DFT results

At the vdW-DF3-opt2 level, YTe3 in Cmcm shows a volume of 29.8 Å³ per atom.
At the r²SCAN+rVV10 level, ScGeTe4 in Cmc21 shows a volume of 29.8 Å³ per atom.
According to DFT (r2SCAN), AlNb5C2 in Immm has a volume of 14.7 Å³ per atom.
According to DFT (r2SCAN), IrCo2 in Cm has a volume of 12.2 Å³ per atom.